Calculated properties

Formula	Method	Minimum distance across the interface d_min [Å]	Interfacial dipole energy [eV]
Zr(0001)/Li₂CeN₂(0001) interface	r2SCAN+rVV10	2.07	2.87
P6322 Ni3N(0001) on Pnma Sb2Se3(100)	r2SCAN+rVV10	2.21	0.10